First-principles data

(11-20) AuBa4Rh2Zn surface (P-6m2, no. 187), d_slab = 4.5 Å by PBEsol => WF 2.64 eV
(11-20) AgPdZr surface (P6_3/mmc, no. 194), d_slab = 9.4 Å by HSE06 => density of states within about 0.2 eV of the Fermi energy 0.743 states/eV per atom
CsH3Li2O3 (P2_1/m, no. 11), P_O defect (site 2 of 3), P doping level: 16.7% by evGW0@r2SCAN (remark: doubtful) => calculated largest spacing between adjacent energy levels near the Fermi level 3.210 eV
NiAs-type CuSn, Mg_Sn defect, 1 of 16 replaced by AM05 (remark: doubtful: it includes the strain energy of another functional's geometry) => substitution energy E_sub 0.03 eV
YNiO3 (R-3c), neutral Y vacancy, 40-atom cell by HSE06 => M_tot per cell 5 μB, maximum site-projected spin moment 1.147 μB
ordered Mg0.5Zn0.5Te0.75Se0.25 (Pm, no. 6) by HSE06 => mean Te–neighbor distance (4 nearest neighbors) 2.727 angstrom, mean Se–neighbor distance (4 nearest neighbors) 2.539 angstrom
(001) Ba2SnTe3 surface (C2/c, no. 15), d_slab = 4.5 Å by r2SCAN => E_surf 0.40 J/m^2
Ir4Sn7Zn (Amm2, no. 38), pair arrangement: intermediate by HSE06 (remark: doubtful: it includes the strain energy of another functional's geometry) => defect–defect interaction energy (negative if attractive) -0.021 eV
ordered Sn0.5Ge1.5C (P3m1, no. 156), neutral Va_Ge defect (site 1 of 3), supercell of 24 atoms by r2SCAN => largest displacement of a host atom 0.417 angstrom
(100) Ag2BaSe2SiTe2 surface (C2, no. 5), d_slab = 3.7 Å by PBEsol => E_surf 0.26 J/m^2
B2 PdAl (Pm-3m), Ga substituting for Al, 1 in 16 by MACE-MPA-0 (machine-learned potential) => substitution energy E_sub 0.60 eV
Co4NiPt4 (I4/mmm, no. 139) by PBEsol+DMFT => maximum PM-phase persistent d-shell moment 1.134 μB, largest equal-time local magnetic moment of any d shell 1.745 μB
Zr2Ta3C5 (I4/mmm) by PBEsol => calculated E_g 0.00 eV
Br3CsK2 (Immm, no. 71), neutral Va_Br defect (site 2 of 2), 30-atom cell, μ_i = μ_i(pure element) by PET-OMat-S (machine-learned potential) => defect formation enthalpy ΔH_f 3.65 eV
Ba2As (I4/mmm), (100) surface, 4.9 Å film by HSE06 => density of states within about 0.2 eV of the Fermi energy 1.071 states/eV per atom
(110) MgPdRhZn surface (F-43m, no. 216), d_slab = 4.3 Å by r2SCAN => density of states within about 0.2 eV of the Fermi energy 0.507 states/eV per atom
Ga5PAs3Sb (R3m) by HISS => m_e* 0.10 mₑ
AuIn4Rh, film, in (101) orientation,, film thickness ~7 Å, {111}-oriented with respect to the parent cubic axes, Tl in place of the outermost In by PBEsol (remark: doubtful) => density of states within about 0.2 eV of the Fermi energy 0.543 states/eV per atom
ordered Cd0.8Hg0.2Te0.1S0.3Se0.6 (Pm, no. 6) by Stillinger-Weber (force field) => bulk modulus B 54 GPa
ordered In0.625Ga0.375Te0.125Se0.875 (Pm, no. 6) by rVV10 => bulk modulus B 28 GPa
Ag5IrSc6 (C2/m, no. 12), neutral Sc_Ag defect (site 2 of 3), supercell of 36 atoms by r2SCAN+rVV10 => density of states within about 0.4 eV of the Fermi energy 0.831 states/eV per atom
BaCoOS (P2_1/m, no. 11), La_Ba defect, 1 of 8 replaced by r2SCAN => substitution energy E_sub -0.42 eV
LiCd2GaTe4 (I-42m) by PET-MAD-S 1.6 (machine-learned potential) => isotropic shear modulus μ (Hill approximation) 13.66 GPa, Young's modulus (Voigt–Reuss–Hill average) 36.00 GPa, single-crystal elastic constant C11 43.87 GPa, single-crystal elastic constant C12 25.73 GPa, single-crystal elastic constant C13 28.28 GPa, single-crystal elastic constant C33 44.28 GPa
InIr4Ti3 (P4/mmm, no. 123), Cd_In defect, 1 of 4 replaced by HSE06 (remark: doubtful: it includes the strain energy of another functional's geometry) => substitution energy E_sub 0.57 eV
BCoMg (P4/nmm, no. 129), neutral Va_Mg defect, supercell of 24 atoms by PBEsol => density of states within about 0.4 eV of the Fermi energy 0.390 states/eV per atom
HfTi5CuTe2 (Amm2) by r2SCAN+SOC => density of states within about 0.4 eV of the Fermi energy 0.725 states/eV per atom
NiPdSnTi (F-43m, no. 216) by HSE06 (remark: doubtful: it includes the strain energy of another functional's geometry) => ΔH_f -0.60 eV per atom
NbSe4Zr (P2/m, no. 10), nanosheet, 2L by HISS+SOC => density of states within about 0.2 eV of the Fermi energy 0.353 states/eV per atom
ordered Sn0.25Ge0.5Si0.25SeS (P2, no. 3) by r2SCAN => bulk modulus B 21 GPa
Na2Cu2CrTe4 (C2/m), (010) surface, 7.9 Å film by r2SCAN => net magnetic moment μ 0.33 μ_B/atom
RaS4Sr3 (Cmmm, no. 65), Na_Sr defect (site 1 of 2), 1 of 12 replaced by r2SCAN => cell parameter a 8.739 angstrom, b-axis lattice constant 12.38 angstrom, unit cell dimension c 4.377 angstrom, mean distance between the dopant and its 6 nearest neighbours 3.025 angstrom, relative change in volume per atom -0.604 %
beta-bismuth niobate, Ag_Bi defect (6-fold site), 1 of 4 replaced by PBEsol => substitution energy E_sub 4.33 eV